Computed values

tetragonal Ca₃YIn₁₂ (P4/mmm)
functional: r²SCAN
unscreened intraband plasma energy: 6.26 eV
lowest bare plasma energy over all polarisations: 5.96 eV
first (lowest) plasmon energy: 11.67 eV
negative of the ratio of the real to the imaginary part of the permittivity at 633 nm: 1.5
solar-weighted absorptance of an optically thick sample: 20 %
T_vis of a 10 nm film: 21 %

Ca3Ag2Au (P4/mmm)
functional: r²SCAN
remark: metallic, and in good metals electrons carry most of the heat
B/G: 2.62
P-wave velocity V_P: 3.34 km/s
transverse elastic wave velocity v_t: 1.68 km/s
average speed of sound: 1.89 km/s
Θ_D: 193 K
minimum lattice thermal conductivity: 0.44 W m⁻¹ K⁻¹

orthorhombic Sn(CH₃)₂(SCN)₂ (Pmmn), 119Sn Mössbauer spectrum
functional: r2SCAN+rVV10
Sn isomer shift relative to CaSnO₃ or SnO₂: 1.40 mm/s
quadrupole splitting ΔE_Q of Sn: 4.18 mm/s
Sn-site V_zz: -49.4 ×10²¹ V/m²
η of the EFG at Sn: 0.36

rhombohedral KTlAl₂I₈ (R3̄)
functional: r2SCAN+rVV10
mean atoms-in-molecules (AIM) basin volume for K: 27.8 Å3
mean atoms-in-molecules (AIM) basin volume for Tl: 34.4 Å3
mean atoms-in-molecules (AIM) basin volume for Al: 6.7 Å3
mean atoms-in-molecules (AIM) basin volume for I: 54.3 Å3

Sc6GeSb2Se3 (C2/m)
functional: r²SCAN
Ge-site V_zz: -0.86 ×10²¹ V/m²
η of the EFG at Ge: 0.67
magnitude of the Ge quadrupole coupling constant: 4.09 MHz
highest Ge NQR frequency: 0.657 MHz
Sb-site V_zz: -0.72 ×10²¹ V/m²
η of the EFG at Sb: 0.03

hexagonal Zr₆PdSn₂ (P6̄2m)
functional: r²SCAN
D(E_F) with spin-orbit interaction: 0.77 per eV per atom

Rb2AgPSe4 (P-1)
functional: r2SCAN+rVV10 shifted to the HSE06 gap
calculated energy difference ΔE (absorption onset minus band gap): 0.23 eV
direct absorption onset at α = 10 μm⁻¹: 3.29 eV
absorption coefficient at 589 nm from direct transitions: 0.00 per μm
maximum theoretical PV efficiency for a 0.5-micrometer-thick absorber (direct absorption only): 10.3 %

MgZn2WO6 (R3)
functional: r²SCAN
C11: 281 GPa
C12: 120 GPa
C13: 91.4 GPa
C33: 249 GPa
C44: 69.6 GPa
C14: 7.0 GPa

Pr2O2Se (P-3m1)
functional: r²SCAN
n-type DOS effective mass: 1.0 m₀
conduction-band effective DOS at 300 K: 2.5e+19 cm^-3
CB1–CB2 separation: 2.09 eV
effective hole mass: 0.89 m₀
m*_DOS,h: 2.0 m₀
effective valence band density of states (300 K): 7.1e+19 cm^-3

Ba2AgAu4Ge3 (P-4m2)
functional: r²SCAN
plasma frequency: 4.05 eV
root-mean-square Fermi velocity: 5.88 ×10⁵ m/s
ρ·λ: 18.7 ×10⁻¹⁶ Ω m²
smallest intraband plasma frequency: 3.04 eV
maximum plasma energy ħω_p: 4.47 eV
best-axis ρλ: 15.0 ×10⁻¹⁶ Ω m²

rhombohedral La₄AlSi (R3m)
functional: r²SCAN
mean Bader charge on lanthanum atoms: 0.77 e
mean Bader charge on aluminum atoms: -1.18 e
mean Bader charge on silicon atoms: -1.92 e

orthorhombic Sr₆MgZn₅ (Cmmm)
functional: r²SCAN
ε″ (interband, 0.5 eV): 73
ε″ (interband, 0.75 eV): 44
ε″ (interband, 1 eV): 17
ε″ (interband, 1.25 eV): 9.4
ε″ (interband, 1.5 eV): 9.4
ε″ (interband, 2 eV): 11

cubic ScCo₄Ru (F4̄3m)
functional: r²SCAN
mean atoms-in-molecules (AIM) basin volume for Sc: 9.7 Å3
mean atoms-in-molecules (AIM) basin volume for Co: 12.2 Å3
mean atoms-in-molecules (AIM) basin volume for Ru: 18.1 Å3

TlPmCdCl6 (P-31c)
functional: r2SCAN+rVV10
m_h (∥ ab): 1.8 m₀
hole eff. mass (c direction): 0.95 m₀

Fe4CoNi7 (P-1)
functional: r²SCAN
plasma frequency: 5.99 eV
root-mean-square Fermi velocity: 5.05 ×10⁵ m/s
ρ·λ: 10.4 ×10⁻¹⁶ Ω m²
smallest intraband plasma frequency: 5.91 eV
maximum plasma energy ħω_p: 6.09 eV
best-axis ρλ: 9.78 ×10⁻¹⁶ Ω m²

monoclinic K₃CrPu₂Te₆ (C2/m)
functional: r2SCAN+rVV10
electron m* at 2° relative to the a axis: 2.5 m₀
electron effective mass along b: 2.8 m₀
m_e* (2° from c*): 20 m₀

orthorhombic BaSrCuO₃ (Imm2)
functional: HSE
calculated minimum vertical gap between the valence and conduction bands: 3.23 eV

hexagonal TbGa₃ (P6₃/mmc)
functional: r²SCAN
formation energy from the elements: -0.60 eV per atom

orthorhombic La₂CuAu (Pmn2₁)
functional: r²SCAN
D(E_F) with spin-orbit interaction: 0.54 per eV per atom

orthorhombic V₂Mn₃Ga₃ (Immm)
functional: r²SCAN
NN V–Mn separation: 2.57 Å
NN Mn–Ga separation: 2.63 Å
NN V–Ga separation: 2.63 Å

monoclinic Sr₂Rh₂As₂N (C2/m)
functional: r²SCAN
400–700 nm absorption cross section per volume of a sphere in water in the small-particle limit: 22 μm²/μm³
700–1350 nm absorption cross section per volume of a sphere in water in the small-particle limit: 6.9 μm²/μm³

orthorhombic LaCeTaN₄ (Cmcm)
functional: r²SCAN
formation energy from the elements: -1.54 eV per atom

AgAuGa (P-6m2)
functional: r²SCAN
modulus of elasticity in shear: 18.8 GPa
tensile modulus: 53.1 GPa
Poisson's ratio σ: 0.41
ρ: 12.1 g/cc
K: 99.6 GPa
universal anisotropy index A^U: 0.34

tetragonal Mn₂VAl (P4/mmm)
functional: r²SCAN
electronic density of states at the Fermi level N(E_F): 0.26 per eV per atom